{"formula": "shorted capacitor of polar (Pca21) Hf0.5Zr0.5O2 (001) on Ti-ended TiN(111) and under RuAl(110)", "case": "8 cation planes thick, ordered alloy, rock-salt TiN and CsCl-type RuAl strained to fit the film, abrupt single-domain model, polarization counted from cubic fluorite, at the top electrode", "xc": "PBEsol with a finer k-mesh on r2SCAN+rVV10 geometries", "remark": "the same calculation in r2SCAN+rVV10 missed its lab check; includes any change in the interface's bonding", "change in the electron barrier on polarization switching (pointing away from the electrode minus toward it) [eV]": -0.31}
{"formula": "wurtzite-type Zn0.67Mg0.33O(0001) capacitor with Hf-terminated HfN(111) electrodes at zero bias", "case": "monodomain film with 8 cation planes, chemically ordered with the minority cation in zigzag chains, lattice mismatch taken up by straining the rocksalt HfN", "xc": "RPBE on r2SCAN+rVV10 geometries", "remark": "the same calculation in r2SCAN+rVV10 missed its lab check; an interface reacted; carriers spilled into the film in r2SCAN+rVV10, so barriers and fields reflect a pinned band edge, not the interface; includes any change in the interface's bonding", "change in the electron barrier on polarization switching (pointing away from the electrode minus toward it) [eV]": 0.76}
{"formula": "ferroelectric Pca2_1 Hf0.5Zr0.5O2(001) film sandwiched between O-terminated RuO2(100) electrodes under short-circuit conditions", "case": "8 cation planes thick, ordered alloy, rutile RuO2 strained to fit the film, abrupt single-domain model, polarization counted from cubic fluorite, with 1 O removed for each outermost cation at its top interface, at the bottom electrode", "xc": "PBEsol on r2SCAN+rVV10 geometries", "remark": "the same calculation in r2SCAN+rVV10 missed its lab check; an electrode reconstructed; sensitive to spin; includes any change in the interface's bonding", "change in the electron barrier on polarization switching (pointing away from the electrode minus toward it) [eV]": 1.56}
{"formula": "Pca2_1 Hf0.5Zr0.5O2(111) ferroelectric capacitor with Pt(111) electrodes under short-circuit boundary conditions", "case": "6 cation planes thick, ordered alloy, fcc Pt strained to fit the film, abrupt single-domain model, polarization counted from cubic fluorite, with 1/2 O removed and 1/2 N added for each outermost cation at its top interface, at the top electrode", "xc": "LDA on r2SCAN+rVV10 geometries", "remark": "the same calculation in r2SCAN+rVV10 missed its lab check; an electrode reconstructed; includes any change in the interface's bonding", "change in the electron barrier on polarization switching (pointing away from the electrode minus toward it) [eV]": -0.12}
{"formula": "VN/Hf0.5Zr0.5O2/VN capacitor (polar Pca2_1 (001) film, (110) electrodes, short-circuited)", "case": "8 cation planes thick, ordered alloy, rock-salt VN strained to fit the film, single domain, polarization counted from cubic fluorite", "xc": "r2SCAN+rVV10", "remark": "this method missed its lab check; the electrode is strained by up to 6.4%; an electrode reconstructed; an interface reacted; includes any change in the interface's bonding", "change in the electron barrier on polarization switching (pointing away from the electrode minus toward it) [eV]": 0.15, "effective screening length [Å]": 0.013}
{"formula": "wurtzite-type ZnO(0001) capacitor with V-terminated VN(111) electrodes at zero bias", "case": "monodomain film 8 cation layers thick, rock-salt-type VN strained into registry with it", "xc": "r2SCAN+rVV10", "remark": "this method missed its lab check; an electrode reconstructed; an interface reacted; carriers spilled into the film in r2SCAN+rVV10, so barriers and fields reflect a pinned band edge, not the interface; includes any change in the interface's bonding", "change in the electron barrier on polarization switching (pointing away from the electrode minus toward it) [eV]": -1.27, "effective screening length [Å]": -0.061}
{"formula": "short-circuited metal-insulator-metal stack of hexagonal wurtzite GaN(0001) with SrO-terminated SrVO3(001) on both sides", "case": "t = 8 cation planes, SrVO3 (Pm-3m perovskite) strained to film, abrupt, single-domain", "xc": "PBEsol on r2SCAN+rVV10 geometries", "remark": "the same calculation in r2SCAN+rVV10 missed its lab check; an electrode reconstructed; sensitive to spin; carriers spilled into the film in r2SCAN+rVV10, so barriers and fields reflect a pinned band edge, not the interface; includes any change in the interface's bonding", "change in the electron barrier on polarization switching (pointing away from the electrode minus toward it) [eV]": 2.76}
{"formula": "Hf0.5Zr0.5O2(001) thin-film capacitor (polar Pca21 phase, SrO-terminated SrVO3(001) electrodes, short-circuited)", "case": "8 cation planes thick, ordered alloy, cubic perovskite SrVO3 strained to fit the film, abrupt single-domain model, polarization counted from cubic fluorite", "xc": "PBEsol with a finer k-mesh on r2SCAN+rVV10 geometries", "remark": "the same calculation in r2SCAN+rVV10 missed its lab check; the electrode is strained by up to 6.8%; sensitive to spin; includes any change in the interface's bonding", "change in the electron barrier on polarization switching (pointing away from the electrode minus toward it) [eV]": -0.75}
{"formula": "(0001)-oriented wurtzite Al0.67Sc0.33N between shorted (110)-oriented molybdenum electrodes", "case": "8 cation planes thick, ordered alloy with zigzag chains of the rarer cation, at -1% biaxial strain, bcc Mo strained to fit the film, abrupt single-domain model", "xc": "LDA on r2SCAN+rVV10 geometries", "remark": "the same calculation in r2SCAN+rVV10 missed its lab check; the electrode is strained by up to 5.3%; includes any change in the interface's bonding", "change in the electron barrier on polarization switching (pointing away from the electrode minus toward it) [eV]": 0.10}
{"formula": "ferroelectric Pca2_1 HfO2(001) film sandwiched between Ti-terminated TiN(111) electrodes under short-circuit conditions", "case": "8 cation layers, rock-salt TiN strained to match the film, abrupt interfaces, single domain, polarization referenced to cubic fluorite", "xc": "PBEsol on r2SCAN+rVV10 geometries", "remark": "the same calculation in r2SCAN+rVV10 missed its lab check; includes any change in the interface's bonding", "change in the electron barrier on polarization switching (pointing away from the electrode minus toward it) [eV]": -0.14}
{"formula": "ferroelectric Pca2_1 ZrO2(001) film sandwiched between C-terminated TaC(111) electrodes under short-circuit conditions", "case": "8 cation layers, rock-salt TaC strained to match the film, abrupt interfaces, single domain, polarization referenced to cubic fluorite", "xc": "PBEsol on r2SCAN+rVV10 geometries", "remark": "the same calculation in r2SCAN+rVV10 missed its lab check; an electrode reconstructed; includes any change in the interface's bonding", "change in the electron barrier on polarization switching (pointing away from the electrode minus toward it) [eV]": -0.36}
{"formula": "polar Pca2_1 HfO2(001) slab between the (110) faces of two tungsten electrodes shorted together", "case": "8 cation planes thick, bcc W strained to fit the film, abrupt single-domain model, polarization counted from cubic fluorite, with 1/2 O added and 1/2 H added for each outermost cation at its top interface, at the top electrode", "xc": "RPBE on r2SCAN+rVV10 geometries", "remark": "the same calculation in r2SCAN+rVV10 missed its lab check; includes any change in the interface's bonding", "change in the electron barrier on polarization switching (pointing away from the electrode minus toward it) [eV]": -0.05}
{"formula": "metal–ferroelectric–metal stack (P4mm PbZr0.5Ti0.5O3 (001) film, TiN (001) electrodes, short-circuited)", "case": "16 cation planes thick, ending in (Zr,Ti)O2 below and PbO above, ordered alloy, rock-salt TiN strained to fit the film, abrupt single-domain model, at the top electrode", "xc": "LDA on r2SCAN+rVV10 geometries", "remark": "the same calculation in r2SCAN+rVV10 missed its lab check; the electrode is strained by up to 5.5%; sensitive to spin; a band edge may be pinned at the Fermi level; carriers spilled into the film in r2SCAN+rVV10, so barriers and fields reflect a pinned band edge, not the interface; electrons in the film probably pin an interface's barrier; includes any change in the interface's bonding", "change in the electron barrier on polarization switching (pointing away from the electrode minus toward it) [eV]": -0.16}
{"formula": "a shorted capacitor of polar (Pca21) Hf0.5Zr0.5O2 (001) between NiO2-ended LaNiO3(001) electrodes", "case": "8 cation planes thick, ordered alloy, cubic perovskite LaNiO3 strained to fit the film, abrupt single-domain model, polarization counted from cubic fluorite", "xc": "r2SCAN+rVV10", "remark": "this method missed its lab check; the electrode is strained by up to 6.2%; an electrode reconstructed; a band edge is near the Fermi level in r2SCAN+rVV10, so carriers may spill into the film; includes any change in the interface's bonding", "change in the electron barrier on polarization switching (pointing away from the electrode minus toward it) [eV]": 0.18, "effective screening length [Å]": 0.015}
{"formula": "a shorted capacitor of wurtzite Al0.67Sc0.33N (0001) between Ru(0001) electrodes", "case": "10 cation planes thick, ordered alloy with zigzag chains of the rarer cation, hcp Ru strained to fit the film, abrupt single-domain model", "xc": "PBEsol on r2SCAN+rVV10 geometries", "remark": "the same calculation in r2SCAN+rVV10 missed its lab check; includes any change in the interface's bonding", "change in the electron barrier on polarization switching (pointing away from the electrode minus toward it) [eV]": -0.32}
{"formula": "a shorted capacitor of polar (Pca21) ZrO2 (001) between Ta-ended TaN(111) electrodes", "case": "8 cation planes thick, rock-salt TaN strained to fit the film, abrupt single-domain model, polarization counted from cubic fluorite", "xc": "TASK on r2SCAN+rVV10 geometries", "remark": "the same calculation in r2SCAN+rVV10 missed its lab check; an electrode reconstructed; includes any change in the interface's bonding", "change in the electron barrier on polarization switching (pointing away from the electrode minus toward it) [eV]": -0.84}
{"formula": "wurtzite-type Ga0.67Sc0.33N(0001) capacitor with Si-terminated NiSi2(111) electrodes at zero bias", "case": "8 cation planes, zigzag-chain ordering, coherently strained CaF2-structure NiSi2, abrupt single-domain", "xc": "PBEsol on r2SCAN+rVV10 geometries", "remark": "the same calculation in r2SCAN+rVV10 missed its lab check; includes any change in the interface's bonding", "change in the electron barrier on polarization switching (pointing away from the electrode minus toward it) [eV]": 0.08}
{"formula": "polar Pca2_1 ZrO2(001) slab between the (110) faces of two molybdenum electrodes shorted together", "case": "8 cation planes thick, bcc Mo strained to fit the film, abrupt single-domain model, polarization counted from cubic fluorite, with 1/2 O removed for each outermost cation at its top interface, at the bottom electrode", "xc": "PBEsol with a finer k-mesh on r2SCAN+rVV10 geometries", "remark": "the same calculation in r2SCAN+rVV10 missed its lab check; includes any change in the interface's bonding", "change in the electron barrier on polarization switching (pointing away from the electrode minus toward it) [eV]": -0.03}
{"formula": "wurtzite-type Al0.75Y0.25N(0001) capacitor with Zr-terminated ZrN(111) electrodes at zero bias", "case": "8-cation-layer film, minority cations ordered in zigzag chains, NaCl-type ZrN electrodes strained to the film's lattice, monodomain, sharp interfaces", "xc": "PBEsol on r2SCAN+rVV10 geometries", "remark": "the same calculation in r2SCAN+rVV10 missed its lab check; carriers spilled into the film in r2SCAN+rVV10, so barriers and fields reflect a pinned band edge, not the interface; includes any change in the interface's bonding", "change in the electron barrier on polarization switching (pointing away from the electrode minus toward it) [eV]": -1.54}
{"formula": "polar Pca2_1 Hf0.5Zr0.5O2(111) slab between the (0001) faces of two ruthenium electrodes shorted together", "case": "6 cation planes thick, ordered alloy, hcp Ru strained to fit the film, abrupt single-domain model, polarization counted from cubic fluorite, with Hf in place of all the outermost cations at its top interface, at the top electrode", "xc": "RPBE on r2SCAN+rVV10 geometries", "remark": "the same calculation in r2SCAN+rVV10 missed its lab check; includes any change in the interface's bonding", "change in the electron barrier on polarization switching (pointing away from the electrode minus toward it) [eV]": -0.15}
{"formula": "a shorted capacitor of polar (Pca21) HfO2 (001) between Mo(110) electrodes", "case": "8 cation planes thick, bcc Mo strained to fit the film, abrupt single-domain model, polarization counted from cubic fluorite, with 1/2 O removed and 1/2 N added for each outermost cation at its top interface, at the top electrode", "xc": "RPBE on r2SCAN+rVV10 geometries", "remark": "the same calculation in r2SCAN+rVV10 missed its lab check; includes any change in the interface's bonding", "change in the electron barrier on polarization switching (pointing away from the electrode minus toward it) [eV]": 0.52}
{"formula": "short-circuited MIM structure (insulator: wurtzite ZnO(0001), electrodes: IrAl(110))", "case": "thickness = 8 cation planes, misfit strain applied to the CsCl-type IrAl electrodes, abrupt interfaces and a single domain assumed", "xc": "LDA on r2SCAN+rVV10 geometries", "remark": "the same calculation in r2SCAN+rVV10 missed its lab check; the electrode is strained by up to 6.5%; an electrode reconstructed; a band edge is near the Fermi level in r2SCAN+rVV10, so carriers may spill into the film; includes any change in the interface's bonding", "change in the electron barrier on polarization switching (pointing away from the electrode minus toward it) [eV]": -0.30}
{"formula": "Pca2_1 Hf0.5Zr0.5O2(001) ferroelectric capacitor with Rh(001) electrodes under short-circuit boundary conditions", "case": "idealized single-domain stack with sharp interfaces, ordered alloy film of 8 cation planes, its in-plane lattice imposed on cubic close-packed Rh, polarization taken as the change from cubic fluorite", "xc": "PBEsol on r2SCAN+rVV10 geometries", "remark": "the same calculation in r2SCAN+rVV10 missed its lab check; the electrode is strained by up to 6.2%; an electrode reconstructed; includes any change in the interface's bonding", "change in the electron barrier on polarization switching (pointing away from the electrode minus toward it) [eV]": -0.65}
{"formula": "a shorted capacitor of wurtzite AlN (0001) between Pt(111) electrodes", "case": "8 cation planes thick, fcc Pt strained to fit the film, abrupt single-domain model, with 1 N added for each outermost cation at its top interface, at the bottom electrode", "xc": "PBEsol on r2SCAN+rVV10 geometries", "remark": "the same calculation in r2SCAN+rVV10 missed its lab check; an electrode reconstructed; includes any change in the interface's bonding", "change in the electron barrier on polarization switching (pointing away from the electrode minus toward it) [eV]": -0.07}